Simulation summary

α-quartz SiO2 in P3221, S on O's site next to interstitial Li, net spin 1 μB at charge 0 and 0 μB at charge -1 by r2SCAN (remark: one charge is never the lowest (negative U); such values missed their lab check) -> relaxation energy in charge state 0, from the equilibrium geometry of charge state -1 2.07 eV, electron–phonon coupling strength (Huang–Rhys factor) in charge state 0, from the geometry of charge state -1 77, effective phonon frequency ħΩ for charge state 0 in the 0/-1 configuration coordinate diagram 23 meV, relaxation energy in charge state -1, from the equilibrium geometry of charge state 0 1.73 eV, electron–phonon coupling strength (Huang–Rhys factor) in charge state -1, from the geometry of charge state 0 58, effective phonon frequency ħΩ for charge state -1 in the 0/-1 configuration coordinate diagram 25 meV
argutite (GeO2), nitrogen interstitial (N_{i}), in the growth that favours it most, with chemical potentials relative to the elements of -1.03 eV for N by r2SCAN with HSE06 band edges (remark: a lower state may be missing; not checked against measurements) -> formation energy in the +3 charge state with the Fermi level at the valence band maximum 2.79 eV
amorphous Al2O3 with 7.2 OH groups/nm², Mo atom (bonded to 5 Cl, and to O of the surface) of intact adsorbed MoCl5, coverage 0.90 per nm² by r2SCAN on r2SCAN+rVV10 geometries (remark: one small patch, and a learned potential made the glass; the surface is metastable, as it has a lower form) -> Bader effective charge of molybdenum in the ground state 2.15 e, ground-state local spin moment of Mo 0.85 Bohr magnetons
C-type Y2O3, complex of a calcium atom occupying an yttrium lattice site and a fluorine atom occupying an oxygen lattice site (Ca_{Y}–F_{O}), charge +1, spin 1/2, on the Y site with 6 O at a mean 2.28 Å, about C1 symmetry, nucleus: Y with 6 O at 2.22 to 2.31 Å, 2.31 Å from the atom with the most spin by PBEsol on HSE06 geometries -> spin density integrated over the atom's Voronoi cell -0.008 electrons
monoclinic ZrO2, indium atom occupying a zirconium lattice site (In_{Zr}), charge 0, spin 1/2, about C1 symmetry, nucleus: Zr with 7 O at 2.09 to 2.20 Å, 2.09 Å from the atom with the most spin by DD-PBE0 on HSE06 geometries (remark: a lower, rearranged state exists; the isotropic part is numerically unsure by about 3 MHz; the isotropic part lacks core polarization) -> a_iso(⁹¹Zr) 11.8 MHz
SiC in P6_3mc, oxygen interstitial at an a-type edge dislocation threading along [0001], 4H polytype, Burgers vector 1/3⟨11-20⟩, line along [0001], glide plane (1-100), lowest core structure found, one defect per 10.1 Å of line by dielectric-dependent r2SCAN hybrid on r2SCAN geometries (remark: the same calculation in r2SCAN missed its lab check in Si; the clean core has a lower form, which was corrected for; may not be converged with the cell's size; a better reconstructed core would probably bind less) -> binding energy to the dislocation (positive = attractive) for a mid-gap Fermi level, charge state +1 at the core and 0 in the bulk 6.75 eV
amorphous 3:1:1 indium-gallium-zinc oxide, O atom (bonded to 1 In and 2 Ga; to 2 In and 2 Ga without the defect; 3.68 Å from the defect) at an O vacancy (charge 0; the missing O was bonded to 2 In and 2 Zn; nearest metals Zn at 1.4 Å, Zn at 1.5 Å, In at 2.4 Å, In at 2.6 Å and Zn at 3.6 Å) by r2SCAN (remark: such values missed their lab check; a learned potential made the glass) -> electric quadrupole coupling constant C_Q of the O-17 nucleus 4.68 MHz, quadrupolar asymmetry parameter η_Q 0.26
m-HfO2, complex of a calcium atom occupying a hafnium lattice site and a tungsten atom occupying a hafnium lattice site (Ca_{Hf}–W_{Hf}), charge +1, spin 1/2, about C1 symmetry, nucleus: W with 7 O at 1.81 to 2.30 Å, part of the defect, 3.76 Å from the atom with the most spin by r2SCAN on HSE06 geometries (remark: transition-metal guests' couplings missed their lab check; this charge is never the stable one; the isotropic part lacks core polarization; in a test radical the isotropic part was over 25% off the all-electron value) -> b(¹⁸³W) (hyperfine tensor with A∥ = a + 2b) -0.07 MHz
substitutional nitrogen impurity (N_O) in an amorphous oxide of In and Zn in the atomic ratio 5:1, Fermi level at the conduction band minimum, against ½N2 and ½O2 by HSE06 (remark: a learned potential made the glass; not checked against measurements, and a related check on crystals missed) -> SD of E_form over sites (charge state -1) 0.29 eV
InGaZnO4 (amorphous), O atom (bonded to 1 In and 2 Ga; 3.55 Å from the defect) at an O vacancy with one H 2.7 Å away (charge -1; as H on metal; the missing O was bonded to 1 In and 2 Zn; the metals nearest to the vacant site are Zn at 1.2 Å, Zn at 1.8 Å, In at 2.3 Å, Ga at 2.9 Å and Ga at 2.9 Å) by LAK on r2SCAN geometries (remark: such values missed their lab check; a learned potential made the glass; metals trap two of the electrons, and in HSE06 such forms are almost never as stable as charge +1) -> electric quadrupole coupling constant C_Q of the O-17 nucleus 5.04 MHz
unsupported (001) nanosheet comprising 6 cationic layers of orthorhombic Pca21-ZrO2, polar axis c, 1×2 cell, with 2 × (OH⁻ added on the positive face and H⁺ added on the negative face), doped with 2 Ga for Zr and 1 O vacancy per 53 Å² cell, dopants in the outermost cation layer at the polarization's positive face by r2SCAN+rVV10 (remark: this method missed its lab check; includes a lasting rearrangement of the host; the doped film is only metastable with the dopants in the middle; includes a rearrangement of a face with the dopants in the middle) -> E_seg of Ga from mid-film, negative = favorable -0.688 eV per Ga
Si dangling bond (backed by two Si and one O) with added O near the interface of HfO2 on Si(001), 0.6 Å into the Si from interface 2, the lower (001) face of Si against HfO2 by HSE06 (remark: one site in one model; the passivant also bonds to other atoms) -> total spin magnetic moment (q = -1) 0.00 Bohr magnetons, closest-neighbor bond length of the O atom, to Si, charge state -1 1.603 angstrom, q_IAO(O), charge state -1 -0.84 e